Within SevenNet-l3i5 (machine-learned potential), SrAlInSnO6 (R3) is found to have an elastic constant C44 of 51.92 GPa, a highest zone-centre vibration of the computed cell of 644.4 cm⁻¹, an energy of mixing from SrIn2SnO6 and SrAl2SnO6 in the R3 structure of -2.302 meV/atom, a Poisson's ratio (Hill average) of 0.308, a longitudinal speed of sound in a polycrystal of 6.061 km/s and a transverse speed of sound in a polycrystal of 3.193 km/s. CsScSTe (R3m) was studied in PET-OMat-S (machine-learned potential), where its elastic constant C44 equals 21.80 GPa, its Poisson's ratio (Hill average) equals 0.250, its longitudinal speed of sound in a polycrystal equals 3.775 km/s, its transverse speed of sound in a polycrystal equals 2.181 km/s and its elastic Debye temperature equals 229.4 K. Hf3NbCN3 (P3m1) was studied in PET-OMat-S (machine-learned potential), where its elastic constant C44 equals 103.2 GPa, its Poisson's ratio (Hill average) equals 0.261, its longitudinal speed of sound in a polycrystal equals 5.962 km/s, its transverse speed of sound in a polycrystal equals 3.393 km/s and its elastic Debye temperature equals 494.6 K. Nb4SiC2P (P-6m2) was studied in PET-OMAD-S (machine-learned potential), where its elastic constant C44 equals 180.8 GPa, its Poisson's ratio (Hill average) equals 0.261, its longitudinal speed of sound in a polycrystal equals 7.250 km/s, its transverse speed of sound in a polycrystal equals 4.122 km/s and its elastic Debye temperature equals 572.3 K. ScAgS2 (P3m1) was studied in SevenNet-0 (machine-learned potential), where its elastic constant C44 equals 11.19 GPa, its Poisson's ratio (Hill average) equals 0.378, its longitudinal speed of sound in a polycrystal equals 4.436 km/s, its transverse speed of sound in a polycrystal equals 1.963 km/s and its elastic Debye temperature equals 238.7 K. Within PET-MAD-S 1.6 (machine-learned potential), YTiN2 (R-3m) is found to have an elastic constant C44 of 162.2 GPa, a Poisson's ratio (Hill average) of 0.199, a longitudinal speed of sound in a polycrystal of 8.255 km/s, a transverse speed of sound in a polycrystal of 5.059 km/s and an elastic Debye temperature of 729.5 K. Within PET-OMat-S (machine-learned potential), Mo2Ru3Ni (P3m1) is found to have an elastic constant C44 of 106.8 GPa, a Poisson's ratio (Hill average) of 0.324, a longitudinal speed of sound in a polycrystal of 5.913 km/s, a transverse speed of sound in a polycrystal of 3.017 km/s and an elastic Debye temperature of 417.4 K. Ti2Ru3RhAl2 (P4/mmm) was studied in PET-OMAD-S (machine-learned potential), where its elastic constant C44 equals 91.67 GPa, its Poisson's ratio (Hill average) equals 0.275, its longitudinal speed of sound in a polycrystal equals 6.369 km/s, its transverse speed of sound in a polycrystal equals 3.549 km/s and its elastic Debye temperature equals 492.7 K.